GaN(0001) with three OH and one H₂O per four surface Ga atoms (one adsorbate on each), band of the O-H stretch of hydrogen-bonded OH2 bonded to Ga (the 4th highest in wavenumber of 5 such; 2 modes per cell), 1.0 nm² cell by rev-vdW-DF2 (remark: the slab has an unscreened polarization field) -> intensity-weighted average harmonic wavenumber 2670 cm-1
O-site F dopant in a-InGaZnO₄ (270 K/ps quench), at an O site originally bonded to Ga at 1.90 Å, Ga at 2.04 Å, In at 2.12 Å, In at 2.30 Å by r²SCAN (remark: a learned potential made the glass; not checked against measurements; one site in one model; in a larger cell the conduction band may take its electrons) -> transition level ε(+1/−1) measured down from the CBM -1.08 eV
amorphous In-Ga-Zn oxide (In:Ga:Zn = 10:1:1), O atom (bonded to 2 In and 1 Ga; 3.49 Å from the defect) at interstitial H (charge +1; as a hydroxyl; nearest metals In at 2.7 Å, In at 2.7 Å, In at 2.8 Å, In at 2.8 Å and In at 2.9 Å) by HSE06 on r²SCAN geometries (remark: such values missed their lab check; a learned potential made the glass) -> C_Q(¹⁷O) 4.10 MHz
(CH3)2NNH2 adsorbed on N-terminated ε-TaN(10-11) by rev-vdW-DF2 -> shortest N-Ta distance (adsorbate N, surface Ta) 2.31 Å, C–N bond length in the adsorbate 1.48 Å, d(N–N) in the adsorbate 1.46 Å
orthorhombic ZrO₂ (Pca21, No. 29) with 12.5% of its cations replaced by Y, one (001) cation plane being filled before the adjacent one is started, and 3.12% of its O sites left vacant to balance the charge, stress-free, Zr28Y4O62 cell, single domain, axis 1 the long one and 3 along the polarization as counted from fluorite by HSE06 (remark: not checked against measurements; the polar phase is strongly distorted) -> elastic stiffness constant C44 66 GPa, elastic stiffness constant C55 58 GPa, elastic stiffness constant C66 77 GPa
the reaction CH3CH(CH3)NCCHNC(CH3)CH3* → CH3CH(CH3)NCCH* + CH3C(CH3)N* on Co/Si-terminated CoSi(100) by RPBE//rev-vdW-DF2 (remark: the barrier may be too low, as DFT didn't follow the whole path) -> transition-state energy relative to the adsorbed reactant 1.37 eV, transition-state level on the energy profile, with the gas-phase reactant as zero 0.19 eV
amorphous phase of In-Ga-Zn-O with 1:1:2 cation stoichiometry, O atom (bonded to 1 In and 3 Zn; 3.37 Å from the defect) at interstitial H (charge +1; as a hydroxyl; nearest metals Ga at 2.5 Å, Zn at 2.6 Å, Zn at 2.6 Å, Ga at 2.7 Å and In at 2.7 Å) by HSE06 on r²SCAN geometries (remark: such values missed their lab check; a learned potential made the glass) -> C_Q(¹⁷O) 2.81 MHz
MoSi2 (I4/mmm), free-standing 0.46 nm diameter [100] nanowire, 4 atoms per repeat, as Mo2Si2 by PBEsol on rescaled r²SCAN geometries (remark: not checked against measurements) -> E − E_bulk per atom (0 K, μ of excess atoms set to that of metallic Mo) 1.937 eV per atom, excess energy per unit nominal surface area at 0 K with metallic molybdenum as the reference for surplus atoms 2.69 J/m^2
hydroxylated monoclinic HfO₂(1̄11) slab with a terminal OH density of 2.3 nm⁻² and a bridging OH density of 2.3 nm⁻², reaction OH* + aniline → NHPh* + H2O, 1.31 nm² cell, gas at 10 Pa by transition-state theory on ωB97M-V//r²SCAN+rVV10 (remark: r2SCAN+rVV10 missed its lab check on sticking probabilities; a lower path may exist; an unconfirmed saddle; with estimated vibrations) -> log10 of the net rate per site in s⁻¹ at 150 °C, ignoring competing reactions -5.5, log10 of the net rate per site in s⁻¹ at 250 °C, ignoring competing reactions -1.3, log10 of the net rate per site in s⁻¹ at 350 °C, ignoring competing reactions 1.3, log10 of the net rate per site in s⁻¹ at 450 °C, ignoring competing reactions 1.6
W(110) (clean surface), reaction Hf(NEtMe)4 → C12H31HfN4* + H* (by C-H scission; Hf(NEtMe)4 = tetrakis(ethylmethylamido)hafnium) at a full inhibitor layer of butanethiol (bound by BuSH → C4H9* + S* + ½ H2; 2.7 per nm²), less one molecule per cell,, 1.48 nm² cell by optB88-vdW//r²SCAN+rVV10 (remark: not checked against measurements; a product has no bond to the surface, and might desorb) -> E(adsorbed products) − E(separated reactants) -1.05 eV
a-SiO₂ (4.1 OH/nm²), reaction Mo(cht)(CO)3 → Mo(cht)(CO)2* + CO (Mo(cht)(CO)3 = tricarbonyl(cycloheptatriene)molybdenum) at a full inhibitor layer of bis(dimethylamino)dimethylsilane (bound by SiMe2(NMe2)2 + H* → SiC4H12N* + C2H7N; 2.1 per nm²), less one molecule per cell,, 1.45 nm² cell, gas at 10 Pa by transition-state theory on rev-vdW-DF2//r²SCAN+rVV10 (remark: not checked against measurements; a lower path may exist; an unconfirmed saddle; one patch of a glass that a learned potential made; the reference layer relaxed to a lower form; the slab has a lower form; with estimated vibrations) -> Arrhenius activation energy of the surface reaction starting from the adsorbed state at 250 °C 1.87 eV, log10 of the first-order rate constant for reaction of the adsorbed species, in s⁻¹, at 250 °C -5.2, log10(k_rev/s⁻¹) at 250 °C 9.9, log10 of the reaction probability per surface collision at 250 °C -17.7
bilayer of α-In2Se3-type In2S3 (fourfold side down) on α-In2Se3-type In2S3 (fourfold side up) sliding from AcBbA BcCaB to AcBbA CaAbC stacking, sites lettered from the bottom, anions in capitals by r²SCAN+rVV10 (remark: this method missed its lab check; a layer's own planes slip at some shifts, so it may keep its form only by symmetry) -> shear domain wall width (Frenkel-Kontorova model) 3.68 nm